Computed values

formula & symmetry & case & method & remark & formation enthalpy [eV] \\
\hline
Bi₂O₂Se & No. 139 & neutral Cu interstitial (Cuᵢ), 25-atom supercell, referenced to the pure elements & PBEsol & doubtful: it includes the strain energy of another functional's geometry & 1.2 \\